First-principles data

Formula & System & Theory & Remark & IAO partial charge on N in the ground state [e] \\
\hline
Si$_3$N$_4$/Si(001) & N atom (bonded to 2 Si at 1.66 to 1.67 Å with an angle of 128°; 2.5 Å from the defect's centre; 0.3 Å into the amorphous Si3N4 from the interface) at interstitial H (charge -1; 0.8 Å into the Si from the interface) in a stack & HSE06 & one small model of the interface & -1.16 \\
pseudomorphic Al0.25Ga0.75N on GaN(0001) & N atom (bonded to 1 H at 1.01 Å and 3 Ga at 1.95 Å; bonded to the added H; 6.3 Å into the Al0.25Ga0.75N from the interface at the Ga face (0001) of GaN) at interstitial H (charge +1; 5.3 Å into the Al0.25Ga0.75N from the interface at the Ga face (0001) of GaN) in a stack & HSE06 & one small model of the interface; the alloy is an ordered stand-in & -0.80 \\
model 4 of the polar SiO$_2$/4H-SiC interfaces & added N atom (bonded to 2 H at 1.01 Å and 1 C at 1.43 Å; 0.6 Å into the amorphous SiO2 from the interface at the Si face (0001) of 4H-SiC) at a regular C-C bond with added NH (charge 0; 0.1 Å into the 4H-SiC from the interface at the Si face (0001) of 4H-SiC) in a stack & HSE06 & one small model of the interface; a bond of the stack has broken; the named bond stays whole, and another breaks & -0.62 \\
Al$_2$O$_3$/GaN(0001) interface & N atom (bonded to 3 Ga at 1.84 to 1.85 Å; 2.1 Å from the defect's centre; 6.2 Å into the GaN from the interface at the N face (000-1) of GaN) at a Ga vacancy (charge -3; 6.1 Å into the GaN from the interface at the Ga face (0001) of GaN) in a stack & HSE06 & one small model of the interface; the glass has partly ordered & -0.92 \\
amorphous Al$_2$O$_3$/amorphous InGaZnO$_4$ heterostructure & added N atom (bonded to 1 O at 1.48 Å, 1 Ga at 1.85 Å, 1 Al at 1.89 Å and 1 In at 2.24 Å; 0.4 Å into the amorphous InGaZnO4 from the interface) at an O vacancy with 2 N in place of 2 O beside it (charge +2; 0.8 Å into the amorphous InGaZnO4 from the interface) in a stack & HSE06 & one small model of the interface; includes a wider rearrangement of the stack & -0.60 \\
SiO2 on Si3N4 & N atom (bonded to 3 Si at 1.71 to 1.78 Å; 3.2 Å from the defect's centre; 0.8 Å into the amorphous SiO2 from the interface) at an N vacancy with added Cl (charge 0; 1.9 Å into the amorphous SiO2 from the interface) in a stack & HSE06 & one small model of the interface; atoms move off their sites & -1.11 \\